| compound | symmetry | theory | highest lattice vibrational frequency [1/cm] | phonon band centre [1/cm] | T_D derived from the average phonon frequency [K] | largest phonon band gap [1/cm] | ZPVE [meV atom⁻¹] | mass-specific isochoric heat capacity at 298 K [J/g·K] |
|---|---|---|---|---|---|---|---|---|
| ThSi2-type YSi2 | I41/amd | r²SCAN | 427 | 214 | 411 | 0 | 39.8 | 0.464 |